{"formula": "Ba2OHI(100)", "sg": "No. 12", "case": "12.2 Å thick film", "xc": "r2SCAN meta-GGA", "computed bandgap energy [eV]": 3.61}
{"formula": "AlAg3", "sg": "No. 15", "xc": "mBEEF", "average DOS within approximately ±0.2 eV of the Fermi level [states/eV per atom]": 0.258}